Within DFT-PBE, Pb2Zr2N3F3 (Pmmm) (at 10 GPa) is found to have a cell parameter a of 4.004 Å, a unit-cell parameter b of 4.168 Å, a cell length c of 8.581 Å, a calculated density of 8.069 g cm⁻³, an average nearest-neighbor distance of 2.230 Å and a distance from fluorine to the closest atom in its first coordination shell of 2.074 Å. beta-tin nitride was studied in DFT-r2SCAN, where its lowest q = 0 optical phonon frequency ν_opt (minus sign if imaginary) equals 61.93 cm-1. Within DFT-PBEsol, rhombohedral ordered Ge0.4Si0.6 (#160) (+3% biaxial strain in the (0001) plane, other dimensions held) is found to have a hole conductivity effective mass (directional harmonic mean) of 0.141 m₀, a strain energy of 23.45 meV/atom and a mean in-plane stress (negative in compression) of 5.616 GPa. Within HSE06@PBE, cubic cadmium selenide (#216) is found to have a computed minimum vertical band gap of 1.383 eV. As measured, it has a band gap of 1.7 eV (zincblende, 300 K). Within HSE06@PBE, tetragonal Zr2PbCaO6 (#123) is found to have a computed minimum vertical band gap of 4.292 eV. anti-Ruddlesden-Popper Ca4P2O (+2.25% biaxial strain in the (110) plane) was studied in DFT (LDA) (remark: doubtful), where its static relative permittivity equals 36.6. calcite-type cadmium carbonate was studied in HSE06@PBE, where its computed bandgap equals 4.67 eV. Within PET-OMat-S+D3(BJ) (machine-learned potential), tetragonal yttrium oxychloride (remark: without LO-TO splitting) is found to have a top zone-centre optical mode of 515 cm-1. monoclinic Ti5HfN6 (#10) (-1.2% biaxial strain in the (001) plane) was studied in DFT-PBEsol, where its longest Hf bond length in the first coordination shell equals 2.167 Å and its lattice strain Δd/d0 of the (001) planes equals 0.905 %. Within MACE-MPA-0+D3(BJ) (machine-learned potential), beta-silicon carbide is found to have a formation energy from the elements of -0.32 eV atom⁻¹. In the lab, it shows a formation enthalpy of -65.3 kJ/mol (cubic, beta, 298.15 K). rhombohedral GeVCSn (#160) was studied in rev-vdW-DF2 (remark: doubtful: the average over energy may be far from the value at the Fermi level itself, and can even change the other way), where its electronic density of states near the Fermi level (within about 0.2 eV) equals 0.594 states/eV per atom. Within BLYP, hexagonal NiPtRh6 (#187) (remark: doubtful: it includes the strain energy of another functional's geometry) is found to have a formation energy from the elements of 0.15 eV atom⁻¹.